Computed values

* reaction SiH3Cl* → SiH2Cl* + H* on Si-terminated CoSi2(111) precovered with 2.7 Me-amd per nm², 1.49 nm² cell, Me-amd: N,N'-dimethylacetamidinate: rev-vdW-DF2 (remark: the layer has a lower arrangement that the search missed; DFT didn't follow the whole path) transition-state Si–H bond length for the bond being broken 1.60 Å, ν<sub>imag</sub> of the transition state (magnitude, slab frozen) 70 cm^-1, net Bader charge on the adsorbate in the activated complex -0.46 e, zero-point energy correction to the forward activation energy -0.07 eV
* bond scission in SiH<sub>3</sub>CH<sub>3</sub>* yielding SiH<sub>2</sub>CH<sub>3</sub>* + H* on hexagonal MoSi<sub>2</sub>(10-11) terminated by Si atoms: rev-vdW-DF2 transition-state Si–H bond length for the bond being broken 1.75 Å, ν<sub>imag</sub> of the transition state (magnitude, slab frozen) 529 cm^-1, net Bader charge on the adsorbate in the activated complex -0.21 e, zero-point energy correction to the forward activation energy -0.06 eV